With r2SCAN meta-GGA, we obtain for BaTaNbO<sub>6</sub> (space group Pmc2<sub>1</sub>, #26) a volume of 13.9 Å³/atom.
Calculations on LiRh<sub>2</sub>Sn (space group Fm-3m, #225) with DFT (PBEsol) yield a volume of 14.3 Å³/atom.